Calculated properties

- isolated Ir atom on substrate-free 1H-WSe2 single layer with a same-side Se vacancy pair on nearest-neighbour sites of the upper face: rev-vdW-DF2 on r2SCAN+rVV10 geometries (remark: the same calculation in r2SCAN+rVV10 missed its lab check) E_bind at the most favourable binding site, free-atom reference, positive when bound 6.36 eV, energy at the penetration transition state, referenced to the free atom -2.88 eV, ΔE_min (ref. adatom on pristine sheet) -3.53 eV, ETS for penetration vs. adatom on the pristine sheet -0.05 eV
- Rh (metallic rhodium) [Fm-3m], Al_Rh–Al_Rh defect pair, supercell, N_sites = 108: PBEsol on rescaled r2SCAN geometries (remark: the same calculation in r2SCAN missed its lab check on indium's pairs in Cu and Ag) E_bind for the most energetically favourable geometry found (positive if bound) -0.022 eV